Relaxed structures from a DFT study of these cases:
- a Ga vacancy with added 3 H near the interface of Al2O3 on GaN(0001)
- a Ga vacancy near the interface of Al2O3 on GaN(0001)

They can include metastable forms and reference structures, such as a clean host or a free molecule. Learned potentials proposed many of the starting structures, and made any amorphous part.

A periodic cell (Al52Ga74H7N75O79), relaxed in r2SCAN:
287
Lattice="11.4785 0 0 -0.4415 11.47 0 -0.3313 -0.3754 23.6772" pbc="T T T"
N 7.862 5.501 0.036
N 0.794 10.091 0.036
N 8.741 2.461 0.104
N 2.526 4.01 0.079
N 10.954 4.79 0.117
N 6.965 8.557 0.148
N 6.54 0.176 0.225
N 0.337 1.691 0.187
N 4.75 6.268 0.165
N 1.685 7.066 0.25
N 3.906 9.368 0.188
N 10.047 7.836 0.29
N 9.155 10.892 0.282
Ga 5.161 1.488 0.666
Ga 2.16 2.198 0.695
Ga 7.355 3.741 0.668
Ga 4.313 4.472 0.747
Ga 2.546 10.63 0.74
Ga 8.3 0.737 0.844
Ga 10.475 3.014 0.761
Ga 1.224 5.246 0.796
Ga 9.577 6.006 0.798
Ga 6.556 6.753 0.767
Ga 3.483 7.575 0.812
Ga 0.343 8.361 0.83
Ga 5.672 9.832 0.82
Ga 10.967 11.34 0.793
Ga 8.685 9.085 0.88
N 5.189 1.448 2.657
N 2.114 2.208 2.666
N 10.503 2.979 2.714
N 7.398 3.734 2.669
N 4.309 4.494 2.71
N 1.229 5.268 2.739
N 9.614 6.02 2.749
N 6.532 6.791 2.728
N 2.543 10.627 2.709
N 10.956 11.38 2.739
N 8.288 0.698 2.771
N 3.439 7.565 2.751
N 0.357 8.335 2.769
N 8.725 9.094 2.803
N 5.653 9.859 2.757
Ga 3.436 0.946 3.332
Ga 0.355 1.708 3.348
Ga 5.643 3.221 3.327
Ga 6.509 0.191 3.361
Ga 8.728 2.49 3.364
Ga 2.551 3.982 3.355
Ga 10.944 4.755 3.382
Ga 7.842 5.503 3.355
Ga 4.765 6.276 3.354
Ga 1.677 7.046 3.389
Ga 10.059 7.806 3.385
Ga 6.959 8.571 3.4
Ga 3.875 9.358 3.361
Ga 0.798 10.117 3.396
Ga 9.176 10.888 3.388
N 6.518 0.185 5.311
N 3.428 0.944 5.291
N 0.349 1.702 5.307
N 8.743 2.474 5.321
N 5.646 3.229 5.288
N 2.543 3.986 5.315
N 10.945 4.754 5.336
N 7.851 5.519 5.308
N 4.761 6.293 5.309
N 1.666 7.045 5.339
N 10.067 7.81 5.337
N 6.971 8.589 5.343
N 3.874 9.356 5.314
N 9.181 10.884 5.336
N 0.787 10.112 5.356
Ga 5.191 1.454 5.944
Ga 7.409 3.741 5.949
Ga 4.318 4.502 5.924
Ga 6.533 6.796 5.948
Ga 3.436 7.568 5.949
Ga 2.558 10.635 5.937
Ga 11.386 -0.073 5.954
Ga 8.286 0.687 5.957
Ga 2.107 2.204 5.969
Ga 10.509 2.97 5.976
Ga 1.228 5.259 5.986
Ga 9.611 6.025 5.964
Ga 0.348 8.324 5.97
Ga 8.749 9.094 5.971
Ga 5.642 9.871 5.955
N 11.309 0.005 7.904
N 8.28 0.678 7.908
N 5.185 1.463 7.89
N 2.099 2.198 7.931
N 10.514 2.966 7.936
N 7.417 3.741 7.898
N 4.316 4.511 7.868
N 9.6 6.013 7.912
N 6.545 6.813 7.892
N 3.431 7.573 7.898
N 0.324 8.197 7.922
N 8.773 9.091 7.921
N 5.65 9.881 7.9
N 2.666 10.671 7.88
N 1.221 5.245 7.956
H 1.794 10.398 8.329
H 0.031 10.82 8.347
H 0.533 9.066 8.417
Ga 8.736 2.456 8.545
Ga 5.643 3.241 8.508
Ga 2.578 3.975 8.549
Ga 4.777 6.296 8.492
Ga 6.985 8.613 8.519
Ga 6.508 0.208 8.56
Ga 3.449 0.976 8.607
Ga 10.902 4.753 8.586
Ga 7.84 5.522 8.562
Ga 1.708 7.015 8.601
Ga 10.028 7.764 8.611
Ga 3.909 9.339 8.559
Ga 9.144 10.881 8.595
Ga 0.351 1.722 8.651
N 5.635 3.253 10.431
N 4.786 6.319 10.412
N 6.995 8.664 10.447
N 6.49 0.249 10.504
N 3.404 0.923 10.544
N 8.742 2.451 10.481
N 2.603 3.969 10.508
N 7.818 5.53 10.521
N 10.069 7.745 10.547
N 3.865 9.371 10.483
N 9.215 10.888 10.525
N 0.35 1.639 10.624
N 10.877 4.74 10.557
N 1.705 7.015 10.564
N 0.806 9.997 10.579
Ga 1.226 5.21 11.014
Ga 7.395 3.718 11.055
Ga 4.38 4.556 11.072
Ga 6.516 6.867 11.074
Ga 3.491 7.587 11.094
Ga 8.782 9.109 11.098
Ga 5.637 9.921 11.066
Ga 8.285 0.667 11.184
Ga 5.148 1.518 11.177
Ga 2.127 2.206 11.217
Ga 10.477 2.922 11.151
Ga 0.359 8.274 11.24
Ga 2.494 10.59 11.188
Ga 9.54 6.019 11.284
Ga -0.47 11.228 11.265
H 8.303 0.618 12.717
O 1.102 5.033 12.842
O 6.591 7.383 12.837
O 4.797 1.951 12.944
O 7.32 3.377 12.879
O 4.773 4.784 12.913
O 3.885 7.504 12.893
O 9.073 8.969 12.927
O 5.35 9.988 12.88
O 1.833 2.463 13.054
O 10.392 3.007 13.084
O 9.032 6.127 13.137
O -0.271 10.741 13.116
O 2.567 10.858 13.097
O 0.216 7.858 13.171
Al 5.605 3.319 13.745
Al 8.149 7.674 13.669
Al 0.504 3.599 13.797
Al 5.302 8.374 13.809
Al 8.727 2.902 13.89
Al 4.022 6.063 13.924
Al 0.831 6.388 13.938
Al 4.173 10.882 13.929
Al 10.579 9.22 14.058
Al 1.133 11.156 14.297
Al 2.835 2.418 14.54
O 8.651 1.329 14.753
O -0.295 5.237 14.827
O 2.42 6.205 14.766
Al 9.335 5.733 14.916
O 6.966 8.616 14.859
O 5.525 0.468 15.006
O 4.113 3.619 14.996
O 4.252 9.413 14.971
O 5.083 6.851 15.065
O 9.636 7.617 15.106
O 0.419 0.8 15.18
O 3.031 0.772 15.241
O 6.645 2.979 15.228
O 8.978 4.012 15.193
O 0.721 9.646 15.236
O 9.443 10.241 15.228
Al 10.148 0.499 15.363
O 1.348 3.166 15.372
Al 7.016 1.17 15.586
O 7.526 5.936 15.659
Al 7.959 9.638 15.948
Al 6.5 7.314 16.129
Al 7.459 4.218 16.295
Al 4.488 0.846 16.494
Al 2.413 6.494 16.515
Al 0.619 1.973 16.638
Al -0.163 5.053 16.629
O 7.243 11.09 16.558
Al 4.344 3.973 16.727
Al 4.066 9.159 16.66
O 10.321 1.427 16.848
O 0.744 6.476 16.921
O 2.578 8.221 16.853
Al 0.98 9.126 16.891
O 9.728 5.823 16.969
Al 9.622 7.609 17.017
O 7.97 8.27 17.091
O 6.139 1.442 17.203
O 3.812 2.38 17.281
O 5.921 4.529 17.374
O 3.232 5.223 17.421
O 5.324 8.056 17.351
O 10.774 8.899 17.436
O -0.035 3.546 17.516
O 3.97 10.756 17.457
O 8.498 3.818 17.781
Al 9.561 2.459 18.027
Al 7.139 0.372 18.076
O 1.506 1.404 18.128
O 1.558 9.868 18.48
Al 9.059 5.361 18.699
O 8.486 1.19 18.76
Al 3.289 2.326 18.965
O 9.698 7.228 19.009
Al 5.068 7.681 19.065
Al 10.265 9.301 19.116
Al 1.524 -0.014 19.214
Al 5.889 4.642 19.2
O 2.127 3.685 19.349
O 5.9 10.8 19.251
O -0.636 11.02 19.31
Al 0.303 3.467 19.39
Al 2.924 5.325 19.374
O 4.646 6.016 19.43
O 3.744 8.817 19.428
O 8.676 10.123 19.356
Al 4.085 10.659 19.355
O 10.556 2.195 19.511
O 10.701 4.959 19.465
O 1.674 6.649 19.467
O 3.392 0.611 19.604
Al 9.854 0.5 19.677
O 4.801 3.277 19.672
O 7.531 5.214 19.707
Al 1.941 8.452 19.651
Al -0.194 6.67 19.816
O 6.495 8.098 19.939
Al 7.106 9.692 19.864
O 0.113 8.51 20.081
O 1.575 -0.273 21.141
O 6.727 2.087 21.342
O 0.534 3.619 21.315
O 3.04 5.139 21.305
O 3.976 10.627 21.326
O 9.317 0.63 21.412
Al 5.235 2.943 21.55
O 5.804 4.774 21.533
O 2.037 8.657 21.473
O 3.401 2.29 21.555
O 8.959 3.86 21.579
Al 7.6 5.135 21.647
O 10.789 6.324 21.561
O 7.236 9.762 21.636
Al 3.164 0.462 21.674
O 8.021 6.924 21.726
O 4.828 7.647 21.746
O 10.023 9.266 21.742
Al 0.472 9.595 21.762
Al 8.344 2.135 21.892
Al 2.232 3.646 21.867
Al 10.606 4.523 21.908
Al 6.63 8.071 21.885
Al 4.476 5.899 21.978
Al 3.664 9.009 22.009
Al 9.63 7.529 22.14
Al 8.76 10.48 22.14
H -0.015 1.293 22.843
H 6.244 -0.229 22.881
H 1.348 6.718 22.906
N 5.26 2.869 23.647
N 3.093 0.514 23.65

A periodic cell (Al52Ga74H7N75O79), relaxed in r2SCAN:
287
Lattice="11.4785 0 0 -0.4415 11.47 0 -0.3313 -0.3754 23.6772" pbc="T T T"
N 7.86 5.499 0.037
N 0.794 10.089 0.033
N 8.74 2.459 0.109
N 2.526 4.008 0.075
N 10.953 4.786 0.122
N 6.963 8.555 0.148
N 6.542 0.175 0.226
N 0.336 1.69 0.184
N 4.75 6.266 0.168
N 1.684 7.063 0.248
N 3.906 9.367 0.188
N 10.044 7.834 0.291
N 9.155 10.891 0.281
Ga 5.163 1.486 0.668
Ga 2.157 2.197 0.697
Ga 7.355 3.739 0.675
Ga 2.545 10.63 0.741
Ga 10.475 3.009 0.769
Ga 4.312 4.469 0.75
Ga 1.223 5.243 0.798
Ga 9.575 6.003 0.801
Ga 6.556 6.752 0.772
Ga 3.482 7.574 0.813
Ga 0.342 8.358 0.83
Ga 5.672 9.831 0.823
Ga 10.966 11.34 0.794
Ga 8.302 0.734 0.851
Ga 8.683 9.086 0.883
N 5.193 1.446 2.656
N 2.112 2.206 2.664
N 10.504 2.972 2.719
N 7.399 3.729 2.673
N 4.308 4.492 2.712
N 1.227 5.263 2.739
N 9.612 6.012 2.749
N 6.532 6.789 2.731
N 3.439 7.563 2.748
N 2.543 10.626 2.704
N 10.956 11.376 2.732
N 8.292 0.693 2.776
N 0.354 8.331 2.765
N 8.723 9.093 2.802
N 5.654 9.858 2.757
Ga 3.437 0.947 3.326
Ga 5.643 3.218 3.331
Ga 6.513 0.188 3.367
Ga 0.356 1.696 3.362
Ga 8.731 2.484 3.374
Ga 2.549 3.977 3.359
Ga 10.942 4.747 3.387
Ga 7.84 5.498 3.36
Ga 4.764 6.274 3.356
Ga 1.676 7.042 3.382
Ga 10.053 7.801 3.378
Ga 6.959 8.571 3.406
Ga 3.875 9.357 3.357
Ga 0.794 10.117 3.395
Ga 9.185 10.886 3.402
N 6.524 0.183 5.317
N 3.434 0.951 5.281
N 0.355 1.688 5.311
N 8.746 2.466 5.329
N 5.647 3.229 5.291
N 2.542 3.985 5.318
N 10.943 4.745 5.341
N 7.846 5.514 5.312
N 4.758 6.292 5.311
N 1.668 7.035 5.329
N 10.053 7.799 5.325
N 6.968 8.587 5.348
N 3.877 9.352 5.307
N 0.793 10.101 5.339
N 9.192 10.875 5.341
Ga 5.194 1.452 5.943
Ga 4.315 4.5 5.925
Ga 3.43 7.569 5.943
Ga 0.339 8.311 5.929
Ga 2.56 10.639 5.907
Ga -0.08 -0.089 6.044
Ga 8.302 0.673 5.971
Ga 2.103 2.2 5.971
Ga 10.518 2.951 5.988
Ga 7.412 3.733 5.952
Ga 1.224 5.257 5.986
Ga 9.609 6.017 5.963
Ga 6.531 6.795 5.951
Ga 8.749 9.094 5.975
Ga 5.639 9.871 5.956
N -0.058 -0.108 7.945
N 8.295 0.659 7.921
N 5.189 1.464 7.891
N 2.097 2.209 7.935
N 10.528 2.952 7.948
N 7.417 3.736 7.902
N 4.309 4.518 7.872
N 9.595 6.007 7.915
N 6.535 6.817 7.897
N 3.415 7.583 7.899
N 0.297 8.224 7.89
N 8.758 9.089 7.927
N 5.618 9.885 7.907
N 2.628 10.691 7.857
N 1.212 5.274 7.961
H 0.376 9.214 8.135
H 1.646 10.561 8.112
Ga 8.747 2.442 8.536
Ga 5.64 3.244 8.502
Ga 2.562 3.984 8.54
Ga 4.764 6.305 8.487
Ga 6.973 8.626 8.513
Ga 3.86 9.359 8.545
Ga 6.521 0.207 8.552
Ga 3.444 0.986 8.585
Ga 0.348 1.606 8.619
Ga 10.9 4.739 8.579
Ga 7.832 5.521 8.556
Ga 1.682 7.058 8.587
Ga 10.013 7.765 8.592
Ga 9.26 10.883 8.572
H 0.741 10.015 9.752
N 5.626 3.259 10.431
N 4.772 6.328 10.412
N 6.983 8.669 10.448
N 6.48 0.253 10.502
N 3.396 0.93 10.54
N 8.736 2.454 10.479
N 2.596 3.977 10.505
N 7.804 5.534 10.521
N 10.059 7.749 10.545
N 3.841 9.381 10.482
N 9.216 10.889 10.537
N 0.342 1.633 10.64
N 10.87 4.746 10.558
N 1.687 7.033 10.567
N 0.791 10.006 10.77
Ga 7.389 3.717 11.05
Ga 1.218 5.211 11.007
Ga 10.472 2.928 11.137
Ga 4.372 4.561 11.068
Ga 6.505 6.873 11.07
Ga 3.482 7.591 11.093
Ga 8.768 9.118 11.097
Ga 5.632 9.928 11.059
Ga 8.275 0.671 11.173
Ga 5.149 1.527 11.171
Ga 2.114 2.216 11.205
Ga 2.566 10.63 11.241
Ga 9.522 6.011 11.278
Ga 0.314 8.189 11.305
Ga -0.108 -0.166 11.352
H 8.297 0.625 12.709
O 1.097 5.035 12.841
O 6.583 7.392 12.836
O 4.795 1.936 12.947
O 7.314 3.375 12.877
O 4.768 4.782 12.913
O 3.877 7.513 12.893
O 9.079 8.97 12.929
O 5.329 10.001 12.875
O 1.836 2.458 13.048
O 10.392 3.005 13.083
O 9.031 6.137 13.139
O -0.269 10.736 13.142
O 2.56 10.847 13.114
O 0.22 7.851 13.193
Al 5.602 3.313 13.744
Al 8.141 7.68 13.666
Al 0.505 3.591 13.792
Al 5.295 8.388 13.809
Al 8.725 2.906 13.886
Al 4.028 6.069 13.918
Al 4.174 10.902 13.946
Al 0.838 6.374 13.957
Al 10.561 9.215 14.096
Al 1.13 11.152 14.334
Al 2.838 2.411 14.533
O 8.65 1.335 14.757
O -0.294 5.234 14.835
O 2.431 6.197 14.765
Al 9.336 5.74 14.918
O 6.964 8.628 14.857
O 5.531 0.479 15.021
O 4.116 3.606 14.997
O 4.255 9.427 14.977
O 5.082 6.861 15.062
O 9.643 7.632 15.11
O 0.419 0.793 15.205
O 3.038 0.758 15.234
O 6.644 2.984 15.229
O 8.969 4.022 15.185
O 0.711 9.63 15.246
O 9.435 10.254 15.239
Al 10.143 0.512 15.381
O 1.355 3.156 15.361
Al 7.02 1.184 15.598
O 7.527 5.949 15.657
Al 7.95 9.648 15.954
Al 6.498 7.324 16.129
Al 7.455 4.228 16.29
Al 4.493 0.852 16.508
Al 2.425 6.503 16.51
Al 0.621 1.992 16.648
Al -0.157 5.082 16.639
O 7.242 11.101 16.567
Al 4.338 3.971 16.728
Al 4.072 9.17 16.667
O 10.315 1.466 16.847
O 0.742 6.527 16.883
O 2.592 8.225 16.851
Al 0.973 9.092 16.899
O 9.729 5.834 16.967
Al 9.613 7.619 17.027
O 7.962 8.277 17.09
O 6.142 1.454 17.215
O 3.806 2.379 17.287
O 5.916 4.533 17.37
O 3.221 5.221 17.417
O 5.326 8.061 17.352
O 10.761 8.909 17.443
O 0.007 3.575 17.515
O 3.975 10.763 17.465
O 8.496 3.83 17.776
Al 9.538 2.464 18.039
Al 7.133 0.376 18.087
O 1.5 1.405 18.131
O 1.552 9.86 18.479
Al 9.055 5.37 18.702
O 8.481 1.193 18.77
Al 3.296 2.328 18.978
O 9.69 7.231 19.011
Al 5.068 7.683 19.067
Al 10.263 9.31 19.125
Al 1.527 -0.016 19.211
Al 5.888 4.644 19.2
O 5.899 10.8 19.259
O -0.636 11.027 19.314
Al 0.306 3.476 19.387
O 2.132 3.685 19.358
Al 2.922 5.328 19.377
O 4.643 6.017 19.421
O 3.742 8.818 19.426
O 8.674 10.13 19.355
Al 4.085 10.658 19.366
O 10.553 2.208 19.505
O 10.701 4.968 19.453
O 1.666 6.648 19.456
O 3.391 0.609 19.602
Al 9.856 0.507 19.683
O 4.806 3.276 19.672
O 7.529 5.215 19.707
Al 1.939 8.452 19.654
Al -0.202 6.673 19.823
O 6.496 8.098 19.938
Al 7.107 9.692 19.868
O 0.111 8.509 20.083
O 1.577 -0.277 21.14
O 6.729 2.088 21.341
O 0.531 3.626 21.311
O 3.039 5.145 21.304
O 3.974 10.625 21.327
O 9.319 0.633 21.415
O 3.4 2.291 21.549
O 5.801 4.776 21.531
O 2.037 8.652 21.473
Al 5.237 2.943 21.556
O 8.958 3.86 21.579
O 10.782 6.322 21.562
O 7.236 9.762 21.637
Al 3.161 0.462 21.679
Al 7.598 5.134 21.653
O 8.019 6.923 21.726
O 4.827 7.645 21.742
O 10.02 9.265 21.737
Al 0.472 9.594 21.767
Al 8.343 2.136 21.9
Al 2.231 3.648 21.864
Al 10.603 4.521 21.918
Al 6.629 8.071 21.889
Al 4.475 5.899 21.985
Al 3.663 9.007 22.012
Al 9.625 7.529 22.144
Al 8.759 10.481 22.143
H -0.019 1.294 22.84
H 6.249 -0.23 22.883
H 1.349 6.714 22.905
N 3.093 0.514 23.649
N 5.26 2.868 23.646

A periodic cell (Al52Ga74H7N75O79), relaxed in r2SCAN:
287
Lattice="11.4785 0 0 -0.4415 11.47 0 -0.3313 -0.3754 23.6772" pbc="T T T"
N 7.862 5.501 0.036
N 0.795 10.091 0.036
N 8.741 2.461 0.104
N 2.526 4.01 0.078
N 10.954 4.79 0.118
N 6.965 8.557 0.148
N 6.54 0.176 0.225
N 0.337 1.691 0.187
N 4.75 6.267 0.165
N 1.685 7.066 0.249
N 3.906 9.368 0.187
N 10.047 7.836 0.29
N 9.156 10.892 0.282
Ga 5.161 1.488 0.666
Ga 2.159 2.198 0.695
Ga 7.355 3.742 0.668
Ga 4.313 4.472 0.747
Ga 2.546 10.63 0.74
Ga 8.3 0.737 0.844
Ga 10.475 3.014 0.761
Ga 1.224 5.246 0.796
Ga 9.577 6.007 0.798
Ga 6.556 6.753 0.767
Ga 3.483 7.575 0.813
Ga 0.343 8.361 0.83
Ga 5.672 9.832 0.82
Ga 10.967 11.34 0.793
Ga 8.685 9.086 0.88
N 5.189 1.448 2.657
N 2.114 2.208 2.666
N 10.503 2.979 2.714
N 7.398 3.734 2.67
N 4.309 4.494 2.71
N 1.229 5.268 2.74
N 9.614 6.02 2.749
N 6.532 6.791 2.728
N 2.543 10.627 2.709
N 10.955 11.38 2.739
N 8.288 0.698 2.771
N 3.439 7.565 2.751
N 0.357 8.335 2.769
N 8.725 9.094 2.803
N 5.653 9.859 2.757
Ga 3.436 0.946 3.332
Ga 0.355 1.708 3.348
Ga 5.643 3.221 3.327
Ga 6.508 0.19 3.361
Ga 8.728 2.49 3.364
Ga 2.551 3.981 3.355
Ga 10.943 4.755 3.382
Ga 7.842 5.502 3.356
Ga 4.765 6.276 3.354
Ga 1.677 7.046 3.389
Ga 10.059 7.806 3.385
Ga 6.959 8.571 3.401
Ga 3.876 9.358 3.362
Ga 0.798 10.117 3.395
Ga 9.176 10.888 3.388
N 6.518 0.184 5.311
N 3.428 0.944 5.292
N 0.349 1.703 5.307
N 8.742 2.473 5.322
N 5.646 3.229 5.289
N 2.543 3.986 5.315
N 10.945 4.754 5.337
N 7.851 5.519 5.308
N 4.761 6.292 5.309
N 1.666 7.045 5.34
N 10.067 7.81 5.337
N 6.971 8.588 5.343
N 3.874 9.356 5.314
N 9.181 10.884 5.336
N 0.787 10.112 5.356
Ga 5.191 1.454 5.944
Ga 4.318 4.502 5.925
Ga 6.533 6.796 5.949
Ga 3.436 7.568 5.949
Ga 2.558 10.635 5.937
Ga 11.386 -0.073 5.954
Ga 8.286 0.686 5.958
Ga 2.107 2.204 5.97
Ga 10.508 2.97 5.976
Ga 7.409 3.741 5.95
Ga 1.228 5.259 5.986
Ga 9.611 6.025 5.964
Ga 0.348 8.324 5.97
Ga 8.749 9.094 5.972
Ga 5.642 9.871 5.955
N 11.309 0.005 7.904
N 8.28 0.678 7.909
N 5.185 1.463 7.89
N 2.099 2.198 7.931
N 10.513 2.966 7.936
N 7.416 3.74 7.899
N 4.316 4.511 7.869
N 9.599 6.013 7.913
N 6.545 6.813 7.892
N 3.43 7.572 7.899
N 0.323 8.197 7.922
N 8.773 9.091 7.921
N 5.65 9.881 7.901
N 2.666 10.67 7.88
N 1.22 5.246 7.957
H 1.794 10.396 8.328
H 0.031 10.821 8.348
H 0.531 9.066 8.417
Ga 8.736 2.456 8.547
Ga 5.643 3.241 8.509
Ga 2.577 3.976 8.549
Ga 4.776 6.296 8.493
Ga 6.985 8.613 8.52
Ga 6.508 0.208 8.561
Ga 3.448 0.976 8.607
Ga 10.902 4.753 8.587
Ga 7.84 5.522 8.563
Ga 1.707 7.015 8.601
Ga 10.027 7.763 8.612
Ga 3.909 9.338 8.56
Ga 9.144 10.881 8.596
Ga 0.351 1.722 8.651
N 5.635 3.253 10.432
N 4.785 6.319 10.412
N 6.994 8.664 10.448
N 6.489 0.249 10.505
N 3.404 0.923 10.544
N 8.742 2.451 10.482
N 2.603 3.969 10.508
N 7.817 5.53 10.522
N 10.068 7.745 10.547
N 3.864 9.371 10.483
N 9.214 10.887 10.525
N 0.349 1.639 10.624
N 10.877 4.74 10.558
N 1.705 7.015 10.565
N 0.806 9.996 10.578
Ga 1.226 5.21 11.014
Ga 7.395 3.718 11.056
Ga 4.379 4.556 11.073
Ga 6.515 6.868 11.075
Ga 3.491 7.587 11.094
Ga 8.781 9.109 11.099
Ga 5.636 9.922 11.067
Ga 8.284 0.667 11.185
Ga 5.147 1.518 11.178
Ga 2.126 2.205 11.216
Ga 10.477 2.922 11.152
Ga 0.358 8.274 11.24
Ga 2.493 10.589 11.189
Ga 9.539 6.019 11.285
Ga -0.471 11.227 11.266
H 8.3 0.617 12.717
O 1.103 5.033 12.843
O 6.59 7.383 12.838
O 4.795 1.95 12.946
O 7.32 3.376 12.879
O 4.774 4.784 12.913
O 3.885 7.505 12.893
O 9.072 8.968 12.927
O 5.349 9.99 12.881
O 1.834 2.462 13.053
O 10.393 3.007 13.085
O 9.032 6.127 13.137
O -0.272 10.739 13.116
O 2.566 10.856 13.096
O 0.215 7.856 13.17
Al 5.606 3.319 13.746
Al 8.148 7.674 13.669
Al 0.506 3.598 13.797
Al 5.301 8.377 13.809
Al 8.728 2.902 13.89
Al 4.023 6.064 13.923
Al 0.832 6.388 13.938
Al 4.171 10.885 13.93
Al 10.578 9.218 14.058
Al 1.133 11.153 14.297
Al 2.839 2.415 14.537
O 8.653 1.329 14.753
O -0.294 5.236 14.828
O 2.422 6.204 14.765
Al 9.336 5.733 14.916
O 6.966 8.617 14.859
O 5.528 0.468 15.007
O 4.116 3.617 14.996
O 4.252 9.415 14.972
O 5.083 6.852 15.066
O 9.636 7.617 15.106
O 0.423 0.797 15.182
O 3.036 0.769 15.237
O 6.647 2.978 15.228
O 8.978 4.013 15.193
O 0.721 9.642 15.235
O 9.444 10.242 15.228
Al 10.15 0.499 15.363
O 1.353 3.163 15.37
Al 7.019 1.17 15.587
O 7.527 5.937 15.659
Al 7.959 9.639 15.947
Al 6.5 7.315 16.13
Al 7.46 4.218 16.294
Al 4.491 0.846 16.494
Al 2.415 6.496 16.513
Al 0.622 1.975 16.637
Al -0.161 5.057 16.629
O 7.245 11.091 16.559
Al 4.343 3.972 16.727
Al 4.068 9.161 16.661
O 10.323 1.432 16.846
O 0.745 6.483 16.915
O 2.581 8.221 16.853
Al 0.979 9.121 16.89
O 9.73 5.824 16.968
Al 9.622 7.61 17.017
O 7.97 8.271 17.091
O 6.141 1.443 17.203
O 3.813 2.379 17.281
O 5.92 4.528 17.372
O 3.231 5.223 17.42
O 5.325 8.057 17.351
O 10.773 8.9 17.436
O -0.027 3.55 17.515
O 3.972 10.757 17.458
O 8.499 3.819 17.78
Al 9.56 2.459 18.026
Al 7.14 0.372 18.076
O 1.507 1.405 18.128
O 1.557 9.867 18.479
Al 9.059 5.362 18.698
O 8.487 1.19 18.76
Al 3.288 2.325 18.964
O 9.698 7.229 19.009
Al 5.069 7.682 19.065
Al 10.265 9.302 19.115
Al 1.526 -0.014 19.213
Al 5.889 4.642 19.199
O 2.127 3.685 19.35
O 5.901 10.8 19.253
O -0.635 11.022 19.309
Al 0.304 3.469 19.389
Al 2.924 5.326 19.373
O 4.646 6.017 19.428
O 3.744 8.818 19.429
O 8.677 10.124 19.357
Al 4.086 10.659 19.356
O 10.557 2.197 19.509
O 10.701 4.96 19.463
O 1.673 6.648 19.465
O 3.392 0.611 19.604
Al 9.855 0.501 19.677
O 4.801 3.277 19.672
O 7.531 5.214 19.707
Al 1.941 8.452 19.651
Al -0.195 6.67 19.816
O 6.495 8.098 19.939
Al 7.107 9.692 19.865
O 0.113 8.51 20.081
O 1.575 -0.273 21.141
O 6.728 2.088 21.341
O 0.534 3.62 21.314
O 3.04 5.14 21.304
O 3.976 10.628 21.327
O 9.318 0.631 21.412
Al 5.235 2.943 21.548
O 5.804 4.774 21.532
O 2.037 8.656 21.473
O 3.401 2.29 21.555
O 8.959 3.86 21.579
Al 7.6 5.135 21.646
O 10.788 6.324 21.561
O 7.236 9.763 21.636
Al 3.163 0.462 21.674
O 8.021 6.924 21.726
O 4.828 7.646 21.745
O 10.023 9.266 21.742
Al 0.472 9.595 21.762
Al 8.345 2.136 21.892
Al 2.232 3.646 21.866
Al 10.606 4.523 21.909
Al 6.63 8.072 21.885
Al 4.476 5.899 21.978
Al 3.663 9.008 22.008
Al 9.629 7.529 22.14
Al 8.761 10.48 22.14
H -0.016 1.293 22.842
H 6.244 -0.229 22.881
H 1.348 6.718 22.906
N 5.26 2.869 23.647
N 3.093 0.514 23.65
